DFT results

Calculations on BaZn4O5 (Cmc21) with r2SCAN yield a computed band gap Eg of 1.75 eV. Calculations on NaBaTaReO6 (P4/nmm) with HSE06 yield a computed band gap Eg of 1.05 eV. Calculations on MgTaO₃ (P2₁/c) with r2SCAN yield a computed band gap Eg of 0.75 eV. With HSE06, we obtain for BaSr2Tc3O9 (I4/mmm) a computed band gap Eg of 2.88 eV. Calculations on In₅Si₂ (P4/mmm) with r2SCAN yield a computed band gap Eg of 0.00 eV. With HSE06 with spin-orbit coupling, we obtain for Rb₄AgAu₃ (Im-3m) a computed band gap Eg of 0.00 eV. With HSE06 with spin-orbit coupling, we obtain for GeTeSe (P2₁/m) a computed band gap Eg of 0.22 eV. Calculations on CuSc2Te2F4 (P4mm) with r2SCAN+rVV10 yield a computed band gap Eg of 0.00 eV. Calculations on Y2BeSi2 (Cmcm) with r2SCAN yield a computed band gap Eg of 0.00 eV. Calculations on Nb₄O₅ (Cmmm) with HSE06 yield a computed band gap Eg of 0.00 eV. With r2SCAN, we obtain for CuBe₂GaSe₄ (I-4) a computed band gap Eg of 1.74 eV. With HSE06, we obtain for KTlBr4 (Pnna) a computed band gap Eg of 3.13 eV. Calculations on Zn₃ZrO₅ (Pca2₁) with r2SCAN yield a computed band gap Eg of 1.55 eV. Calculations on Sc₃InSe₄ (Pm) with r2SCAN+rVV10 yield a computed band gap Eg of 0.00 eV. With HSE06, we obtain for KBiTc₂O₆ (Pmn2₁) a computed band gap Eg of 2.35 eV. With r2SCAN+rVV10, we obtain for MnCuZnP₂ (Cm) a computed band gap Eg of 0.00 eV. With r2SCAN+U, we obtain for Cu₄FeGa₃Rh₂O₁₁ (P3m1) a computed band gap Eg of 0.77 eV. With r2SCAN, we obtain for Sc₂GaB₂ (P4/mbm) a computed band gap Eg of 0.00 eV. Calculations on Ba₂Tc₂O₃(PO₄)₂ (R-3m) with HSE06 yield a computed band gap Eg of 2.93 eV. Calculations on Tl₄TiO₄ (P2₁/m) with r2SCAN yield a computed band gap Eg of 1.81 eV. With vdW-DF-cx, we obtain for BaAuBi (F-43m) a computed band gap Eg of 0.00 eV. Calculations on Mn₂FeAlO₆ (R3) with r2SCAN+U yield a computed band gap Eg of 1.13 eV. With r2SCAN+rVV10, we obtain for TiO(NO₃)₂ (C2/m) a computed band gap Eg of 2.83 eV. Calculations on MgAl₂TeSe₃ (P2/m) with HSE06 yield a computed band gap Eg of 2.23 eV.